Stillinger-Weber (force field) run on ordered ZnS₀.₂₅Se₀.₇₅ (space group P3m1), at 3 GPa finished: volume = 21.3 Å³ per atom
r2SCAN meta-GGA run on copper indium gallium selenide Cu₂InGaSe₄ (space group I4̄2m) finished: highest zone-centre vibration of the computed cell = 250.7 cm⁻¹